When the point defect Ti$_\text{Hf}$ in CdI2-type hafnium disulfide is calculated with HSE06 hybrid DFT, the distance from the Ti atom to its nearest neighbour, S (charge 0) is 2.44 Å, the displacement of the Ti atom from the lattice site (charge 0) is 0.01 Å, the distance from the Ti atom to its nearest neighbour, S (charge -1) is 2.49 Å and the displacement of the Ti atom from the lattice site (charge -1) is 0.00 Å.